Simulation summary

With DFT (r2SCAN), we obtain for an extra Pt atom in organosilicate glass (SiCOH) with CH2 as a quarter of its bridges (charge -1, mean over cells' lowest sites) (remark: the glass is a bond-switching model) a Bader charge of Pt of -0.56 e and a net magnetic moment (spin) of 1 μB. With DD-PBE0 on HSE06 geometries, we obtain for oxygen on a lattice site adjacent to aluminum on a lattice site (O_{C}–Al_{C}) in C (#227) (charge 0, spin 1/2, about Cs symmetry, nucleus: C with 4 C at 1.53 to 1.55 Å, 2.32 Å from the atom with the most spin, mean of 2 alike) a carbon-13 contact hyperfine coupling of 41.6 MHz, a b(¹³C) (where A∥ = a + 2b) of 5.03 MHz and a local spin population from Voronoi analysis of 0.042 electrons. With HSE06 on r2SCAN geometries, we obtain for nickel interstitial in amorphous Si₂N₂O (charge -1, Fermi level at the gap centre, ⟨lowest-energy site⟩ averaged over the simulation cells) (remark: not checked against measurements; a learned potential made the glass; the guest binds to a flaw of the glass in some cells; this method may prefer other sites) a solution energy relative to a free Ni atom of -1.59 eV. Calculations on the band of the umbrella of CH3 bonded to O (one mode per cell) at the reacting site before the step OMe* → O* + CH3* (earlier: OMe is adsorbed alone) on bare Mo(110) (1.1 nm² cell) with rev-vdW-DF2 (remark: such values missed their lab check in r2SCAN+rVV10) yield a ν̃_harm of 1400 cm⁻¹.